Simulation summary

amorphous Al2O3 with 7.2 OH per nm², Si atom (in a molecule with no bond to the surface; bonded to 3 H and N; one of 3 alike) of intact adsorbed trisilylamine, coverage 0.90 per nm² by HSE06 ΔSCF on r²SCAN+rVV10 geometries (remark: not checked against measurements; one small patch, and a learned potential made the glass; the surface is metastable, as it has a lower form) → Si 2p3/2 BE shift from the gas-phase SiH3(NSi2H6) value for Si with bonds to 3 H and N -1.29 eV
gaseous Al(iBu)2, name: diisobutylaluminium by binary-encounter-Bethe (BEB) theory on G0W0 levels//ωB97X-D3(BJ) (remark: not checked against measurements) → incident electron energy at maximum ionization cross section 68 eV
5-atom gold cluster on oxygen-covered Mo(110) (1/2 monolayer, three-fold hollows, 2×1), lowest form found, unreacted with the surface by PBEsol (remark: the same calculation in r2SCAN+rVV10 missed its lab check; a larger cell may hold a lower, longer shape) → energy gain per atom on clustering of isolated adatoms (positive if clustering is favourable) 0.00 eV, energy to remove one atom from the cluster as an isolated adatom -0.19 eV, energy per atom relative to the bulk metal 0.49 eV, cohesive energy per atom of the adsorbed cluster, including its bonding to the surface, vs. free atoms (positive = bound) 3.25 eV, E_frag (3 + 2 atoms, fragments adsorbed) -0.83 eV
the reaction SiH3N(CH3)2* → N(CH3)2* + SiH3* on Si-terminated HfSi(210) (axes b < c < a) by harmonic transition-state theory on RPBE//rev-vdW-DF2 → log10(k_1/s⁻¹), forward step, T = 200 °C 6.5, log10(k_1/s⁻¹), forward step, T = 300 °C 7.6, log10(k_1/s⁻¹), forward step, T = 400 °C 8.4, log10 of the reverse reaction rate per site in s⁻¹ at unit coverages and 300 °C 5.6, log10 of the fraction of gas-phase collisions with the surface that lead to reaction at 300 °C -6.2
gallium phosphide (GaP), complex formed by a substitutional Cd impurity at the Ga site and H at an interstitial site, charge -1, spin 1/2, about C3v symmetry by r²SCAN on HSE06 geometries (remark: this charge is never the stable one) → total spin population on the Cd atoms 0.16 electrons, total spin population on the Ga atoms 0.27 electrons, total spin population on the H atoms 0.17 electrons, total spin population on the P atoms 0.40 electrons
gas-phase ligand exchange MoH2(EtCp)2 + AlH3 → MoH3(EtCp) + AlH2(EtCp) by ωB97M-V//ωB97X-D3(BJ) (remark: not checked against measurements; the saddle lies below the separated products) → activation enthalpy at 298 K relative to the separated reactants on the triplet surface 94.5 kJ/mol
interstitial C atom at the asymmetric Σ75 interface joining (3 -4 0) and (2 -11 10) faces of fcc Ir grains, 52.2° misorientation, site ranked 113 of 160 from the most stable by a learned potential, 0.9 solute atoms per nm² by PBEsol (remark: not checked against measurements) → ΔE_seg (reference: solute at its most stable site in bulk Ir, negative = favourable) -0.28 eV
rutile tin dioxide (space group P4_2/mnm), complex formed by a substitutional Zn impurity at the Sn site and a substitutional Zn impurity at the Sn site, charge -3, spin 1/2, about Cs symmetry, nucleus: Zn with 6 O at 2.05 to 2.21 Å, part of the defect, 2.21 Å from the atom with the most spin by DD-PBE0 on HSE06 geometries (remark: the isotropic part lacks core polarization) → a_iso(⁶⁷Zn) -7.68 MHz, Zn-67 anisotropic HFCC A_dip (A∥ = A_iso + 2A_dip) -0.33 MHz
a-InGaZnO (In:Ga:Zn = 5:1:6), O atom (bonded to 4 In; 3.55 Å from the defect) at interstitial H (charge +1; as a hydroxyl; nearest metals Ga at 2.4 Å, In at 2.6 Å, Zn at 2.9 Å, In at 3.1 Å and In at 3.2 Å) by LAK on r²SCAN geometries (remark: such values missed their lab check; a learned potential made the glass) → C_Q (e²qQ/h) of ¹⁷O 3.00 MHz
surface reaction MoF2* + H* → MoF* + HF* on the Si-terminated Mo5Si3(110) surface by harmonic transition-state theory on r²SCAN+rVV10//rev-vdW-DF2 (remark: the same calculation in rev-vdW-DF2 missed its lab check on barriers; the saddle is only one stage's, and another may be higher; DFT didn't follow the whole path) → log10 of the forward rate constant in site⁻¹ s⁻¹ at 200 °C and unit coverages -0.2, log10 of the forward rate constant in site⁻¹ s⁻¹ at 300 °C and unit coverages 2.2, log10 of the forward rate constant in site⁻¹ s⁻¹ at 400 °C and unit coverages 3.9, log10 of the reverse reaction rate per site in s⁻¹ at unit coverages and 300 °C 11.0
vapor-phase exchange reaction [Ir(hfac)(CO)2] + AlCl3 → IrCl(CO)2 + [Al(hfac)Cl2], hfac: hexafluoroacetylacetonate by ωB97X-D3(BJ) → entropy change at 298 K and 1 bar from the separated reactants to the singlet activated complex of step 2 of 2 -191.6 J/(mol K), ΔZPE‡ relative to separated reactants (singlet path, step 2 of 2) 2.2 kJ/mol
amorphous SiBCN with 8% H (modelled as Si28B24N54C8H10), reaction Si-N + CH3OH → Si-OCH3 + H-N of one molecule with one Si-N bond, at one 1.79 Å bond picked as typical, with the attacked Si bonded to 4 N, and the leaving N to 3 Si at angles of 114° and 132° to the bond by r²SCAN+rVV10 (remark: the glass is a bond-switching model; this glass's gap and easiest reactions may be those of defects) → ΔE_ZPE (free gas + empty glass → pre-reactive complex) 0.07 eV
bare w-ZnO(10-10), ordered monolayer of the thiol C12H23F3S (R-SH → RS* + H*, R = 12,12,12-trifluorododecyl, H* on a surface anion), 3.98 molecules per nm², 2 per cell by BEEF-vdW on rev-vdW-DF2 geometries (remark: not checked against measurements) → energy of reaction per attached molecule starting from the unfunctionalised substrate and the gas (negative if downhill) -2.39 eV
tantalum (Ta) (space group Im-3m), gallium atoms randomly occupying tantalum lattice sites, 12.0 per 100 lattice sites by r²SCAN on PBEsol geometries → N(E_F) 0.94 states/(eV atom)
gallium nitride (GaN), complex formed by a substitutional Mn impurity at the Ga site and interstitial N, charge +1, spin 2, about Cs symmetry, nucleus: Ga with 4 N at 1.89 to 1.91 Å, 3.54 Å from the atom with the most spin by r²SCAN on HSE06 geometries (remark: a state with opposed spins is lower; not HSE06's ground state; the isotropic part lacks core polarization; in a test radical the isotropic part was over 25% off the all-electron value) → gallium-69 contact hyperfine constant -11.9 MHz, Ga-69 dipolar hyperfine constant A_dip (A∥ = A_iso + 2A_dip) -0.89 MHz
P42/nmc HfO2 containing 3.12 cation% La, 3.12 cation% Y and compensating vacancies on 1.56% of O sites, stress-free, one quasi-random Hf30LaYO63 cell by PBEsol (remark: the same calculation in r2SCAN+rVV10 missed its lab check; the tetragonal cell is distorted, and is tetragonal only on average) → ΔE vs. Pca2_1 19.1 meV per formula unit
molybdenum disilicide (MoSi2) (space group I4/mmm), 0.2 at.% excess Mo by r²SCAN + transition-state theory with r²SCAN vibrations (remark: this method missed its lab check on diffusion in compounds; a lower path may exist; uses lower magnetic states in which it wasn't relaxed; may not be converged with the cell's size) → E_a(Mo, ∥ c, 300 °C) for net transport, non-tracer 3.23 eV, log₁₀ of the c-axis Mo diffusivity for net mass transport (not the tracer diffusivity) in cm²/s at 100 °C -47.4, log₁₀ of the c-axis Mo diffusivity for net mass transport (not the tracer diffusivity) in cm²/s at 300 °C -32.1, log₁₀ of the c-axis Mo diffusivity for net mass transport (not the tracer diffusivity) in cm²/s at 400 °C -27.9, D_0 of Mo for net transport (not tracer), ∥ c 0.0002 cm²/s, ΔV* for Mo diffusion ∥ c (net transport, not tracer) 0.28 atomic volumes
Nb((CH3)3CN)(N(CH3)2)3 + Si2H6 → Nb(SiH3NC(CH3)3)(N(CH3)2)3(SiH3) (addition, gas phase) by transition-state theory with Eckart tunneling on ωB97M-V//ωB97X-D3(BJ) (remark: not checked against measurements; may be far slower at low pressure) → log10 of the ratio of reaction rate to collision rate at 100 °C in the high-pressure limit -19.2, log10 of the ratio of reaction rate to collision rate at 200 °C in the high-pressure limit -16.6, log10 of the ratio of reaction rate to collision rate at 300 °C in the high-pressure limit -14.8, log10 of the ratio of reaction rate to collision rate at 400 °C in the high-pressure limit -13.6
α-cristobalite SiO2(101) with 2.4 OSiMe3 and 2.4 OH per nm², reaction O-H* + AlMe3 → O-AlMe2* + CH4 (first ligand exchange), 1.63 nm² cell by r²SCAN+rVV10 → final length of the Al-O bond formed in the reaction 1.71 Å
TaN (space group P-6m2), Cu migration by the interstitial mechanism by r²SCAN (remark: not checked against measurements; a lower path may be missing) → migration barrier within the (001) plane 4.01 eV, upper bound on the barrier to 3D long-range migration, E_m 5.02 eV
silver (Ag) (space group Fm-3m), freestanding 1.19-nm-thick (111)-oriented thin film, 5 atomic layers, with 6.9 F atoms/nm² adsorbed in an ordered layer on the top face, 300 K, current along [10-1] by r²SCAN (remark: not checked against measurements) → width-normalized ballistic conductance at ΔE_F = -0.2 eV 9.91 G₀/nm, width-normalized ballistic conductance at ΔE_F = -0.1 eV 9.85 G₀/nm, width-normalized ballistic conductance at ΔE_F = +0.1 eV 10.1 G₀/nm, width-normalized ballistic conductance at ΔE_F = +0.2 eV 9.90 G₀/nm
Ru(acac)3 adsorbed on Al-terminated RuAl(100) precovered with 11.2 H per nm², 1.61 nm² cell, acac: acetylacetonate by rev-vdW-DF2 (remark: this method missed its lab check on clean surfaces) → adsorption energy E_ads (negative = bound) -5.05 eV, change in E_ads with respect to the pristine surface (positive = less strongly bound) -1.57 eV
a-InGaO (In:Ga = 1:5), nearest metal to an H on metal at an O vacancy holding one H (charge +1) by LAK on r²SCAN geometries (remark: such values missed their lab check; a learned potential made the glass; some sites aren't minima in HSE06; some sites include a lasting rearrangement of the glass) → mean abs(C_Q) of ⁷¹Ga for 24 sites with Ga as that atom 18.9 MHz, absolute ⁷¹Ga C_Q (lowest of 24 sites where that metal is Ga) 7.3 MHz, highest gallium-71 quadrupolar coupling magnitude C_Q across 24 sites where the atom is gallium 36.3 MHz, standard deviation (1σ) of the magnitude of the ⁷¹Ga quadrupolar coupling constant C_Q over 24 sites where that atom is Ga 7.3 MHz, mean magnitude of the ⁷¹Ga quadrupole coupling constant C_Q over the 16 sites bonded to 3 O and 1 H 19.8 MHz, mean magnitude of the ⁷¹Ga quadrupole coupling constant C_Q over the 8 sites bonded to 4 O and 1 H 17.2 MHz
Si3Ge (P-4m2) with Tl on 12.5% of the Ge sites (1.5×10²¹ cm⁻³), ordered alloy, periodic array of neutral dopants, at the undoped r2SCAN lattice, no spin-orbit coupling by HSE06 on r²SCAN geometries (remark: not checked against measurements; the band is ill-defined at some k-points) → energy difference between the valence band edge and the Fermi level (E_v − E_F) 0.409 eV, E_C − E_F 0.994 eV
inward diffusion of P at the Al/Sc-terminated Al3Sc(111) surface, 1.1 P atoms/nm², from its most stable site on the surface to that up to 2.15 Å deep by r²SCAN+rVV10 + harmonic transition-state theory on rescaled rev-vdW-DF2 geometries and vibrations (remark: not checked against measurements; the saddle leads to a state with a displaced host atom) → decimal logarithm of the rate constant k in reciprocal seconds at 200 °C -7.7, decimal logarithm of the rate constant k in reciprocal seconds at 300 °C -4.2, decimal logarithm of the rate constant k in reciprocal seconds at 400 °C -1.7
monolayer CuLaP2Se6 with a CuInP2S6-type structure, relaxed from a polar start, dipole pointing up by r²SCAN (remark: the same calculation in r2SCAN+rVV10 missed its lab check; another form is lower than the polar one) → signed offset of the mobile cation above the layer's midplane 1.289 Å
ligand swap between SiH[N(CH3)2]3 and SiH2Cl2 in the gas phase, forming SiCl[N(CH3)2]3 + SiH3Cl by ωB97X-D3(BJ) → d(Si-H) for the reacting bond of reactant 1 1.49 Å, Mayer bond order (MBO) of the reactive Si–H bond in the first reactant 0.97, Hirshfeld partial charge on the Si atom of the first reactant 0.41 e, d(Si–Cl) of the reacting bond in the second reactant 2.04 Å, Si–Cl Mayer bond order in the second reactant (reacting bond) 1.18, q_Hirshfeld(Si) in reactant 2 0.35 e
gaseous Co(CO)2(NO)(SMe2), name: dicarbonyl(dimethyl sulfide)(nitrosyl)cobalt by PBE0-D3(BJ)//ωB97X-D3(BJ) (remark: not checked against measurements) → IP_ad 6.94 eV, vertical electron affinity 0.25 eV, adiabatic electron affinity (anion is a weakly bound complex of fragments) 0.90 eV, anion vertical detachment energy (anion consists of loosely bound fragments) 2.31 eV
reaction Ni(dmap)2* → Ni(dmap)* + dmap* on Ni/Si-terminated NiSi(111) precovered with 3.9 I per nm², 1.54 nm² cell, dmap: 1-dimethylamino-2-propoxide by optB88-vdW//rev-vdW-DF2 (remark: the same calculation in rev-vdW-DF2 missed its lab check on clean surfaces' barriers; any barrier to entering the layer is left out) → apparent activation energy relative to the gas-phase reactant -3.71 eV
the reaction CNH* → CN* + H* on Si-terminated IrSi(011) (axes b < a < c) precovered with 15.3 Si per nm², 1.57 nm² cell by optB88-vdW//rev-vdW-DF2 (remark: the same calculation in rev-vdW-DF2 missed its lab check on clean surfaces' barriers; the surface itself rearranges; the barrier may be far too high, as the path may not begin at the reactant's lowest pose; the layer is metastable) → transition-state energy relative to the separately adsorbed products 1.64 eV
pristine β-Si3N4(0001), Ta atom (bonded to 5 N, and to N of the surface) of intact adsorbed Ta(NMe2)5, coverage 0.67 per nm² by r²SCAN ΔSCF on r²SCAN+rVV10 geometries (remark: not checked against measurements; the surface is metastable, as it has a lower form; at best metastable, as a reacted form is lower; less sure for a transition metal in a compound) → initial-state part of the Ta 4f7/2 shift (relative to Ta bonded to 5 N in gaseous Ta(NMe2)5) 3.20 eV
alpha-quartz GeO2 (space group P3121), F on O's site next to F on O's site, charge +1, spin 1/2, about C1 symmetry by r²SCAN on HSE06 geometries (remark: this charge is never the stable one) → total spin population on the F atoms 0.10 electrons, total spin population on the Ge atoms 0.55 electrons, total spin population on the O atoms 0.35 electrons